DFT results

An O atom (bonded to 1 Ga and 2 Zn at 1.82 to 1.88 Å) in low-density a-InGaZnO4 model with ρ = 5.24 g·cm⁻³ (quenched sample no. 1, free of defects) was studied in r2SCAN with semicore states (remark: such values missed their lab check; a learned potential made the glass), where its quadrupole coupling C_Q of ¹⁷O equals 4.75 MHz.